DFT results

Compound & Space group & Case & Functional & Result \\
\hline
SrNi5P2 & Immm & - & PET-OMat-S (machine-learned potential) & frequency of the lowest Γ-point optical mode (negative values denote imaginary frequencies) 78.08 cm^-1 \\
BiSeI & P21/m & sheet, 1 layer & LDA & harmonic mean of the directional hole effective masses 0.850 mₑ \\